First-principles data

* WAsBi [I4/mmm, tetragonal]: DFT-HSE06 computed band gap 0.00 eV
* PtV$_2$Se$_6$ [C2/m, monoclinic], spins ferromagnetic: rev-vdW-DF2 computed band gap 0.00 eV
* C$_2$H$_6$Se$_6$ [P2$_1$/c, monoclinic]: PBE0 computed band gap 1.66 eV
* CoNi [P4/nmm, tetragonal]: PBEsol+SOC computed band gap 0.00 eV
* C8H4Cl2N2 [C2/c], at 4 GPa: rVV10 computed band gap 2.01 eV
* Sn$_3$Ge$_5$ [R3m, rhombohedral]: WC computed band gap 0.00 eV
* In$_3$Sc$_2$N$_5$ [C2/m, monoclinic], +3% uniaxial strain along [001]: DFT-r2SCAN computed band gap 1.59 eV
* BaSr$_3$Pt$_4$Te$_4$ [C2/m, monoclinic], +0.5% uniaxial strain along [010]: DFT-HSE06 computed band gap 0.00 eV
* wurtzite-stannite Ag$_2$HgSnSe$_4$: DFT-HSE06 computed band gap 0.46 eV
* SiGe [P$\bar{3}$m1, trigonal]: M06-SX computed band gap 0.98 eV [lab value: Si0.5Ge0.5 (alloy, amorphous): optical gap = 1.43 eV (film, hydrogenated a-Si,Ge:H, about 50 at.% Ge, magnetron sputtered, Tauc plot)]
* Ba$_2$Ag$_3$Se$_2$Te$_2$ [I4/mmm, tetragonal]: DFT-PBEsol computed band gap 0.00 eV
* Ta7Rh6 [R-3m]: PBEsol+DMFT computed band gap 0.00 eV
* Pb$_7$Se$_3$Te$_4$ [R$\bar{3}$m, rhombohedral]: TM computed band gap 0.70 eV
* Zn$_3$CuS$_4$ [P$\bar{4}$3m, cubic]: PBEsol+SOC computed band gap 0.00 eV
* BaZnAlGa2 [Imm2]: DFT-HSE06 computed band gap 0.00 eV
* Sn$_5$SSe$_3$Te [I4mm, tetragonal], +2% uniaxial strain along [001], other dimensions held: HSE03 computed band gap 0.21 eV
* C$_{28}$H$_{26}$N$_4$S$_4$ [P$\bar{1}$, triclinic], at 3 GPa: r2SCAN+rVV10 computed band gap 0.75 eV
* AlBiTe [Pnma, orthorhombic]: PBEsol+D3 computed band gap 1.01 eV
* monoclinic V2RuIrRh8 [C2/m], +2.4% shear strain between [100] and [010]: DFT-HSE06 computed band gap 0.00 eV
* Zr$_2$TiS$_3$Se$_3$ [R3, rhombohedral], +1% uniaxial strain along [11-20], other dimensions held: r2SCAN0 computed band gap 1.92 eV
* Ba$_4$Ge$_3$O$_{10}$ [I4/mmm, tetragonal]: DFT-HSE06 computed band gap 1.99 eV
* C$_6$H$_{14}$Te$_5$ [C2, monoclinic], at 3 GPa: HSE06+D3 computed band gap 2.82 eV
* CsCdBiBr6 [P312]: DFT (LDA) computed band gap 3.33 eV
* Ba$_2$Cu$_2$Te$_2$Se [C2/m, monoclinic]: sX-LDA computed band gap 1.58 eV